{"formula": "Al2TeSe", "sg": "R3m", "case": "sheet, 3 layers", "xc": "DFT-LDA", "remark": "doubtful", "ionization energy [eV]": 5.1}
{"formula": "C", "sg": "Fd-3m", "case": "P substituting for C, 1 in 54", "xc": "HSE06 hybrid DFT", "remark": "doubtful", "total spin moment m_s of the cell [μ_B]": 0.215, "largest local spin magnetic moment μ_spin [μ_B]": 0.003}